Task: estimate the HSE06 on r2SCAN geometries result for an O atom (bonded to 2 Ga and 1 Zn at 1.80 to 1.92 Å) in a-InGaZnO₄ (melt-quench model no. 1, without defects) (remark: such values missed their lab check; a learned potential made the glass).
Answer: ¹⁷O C_Q 3.88 MHz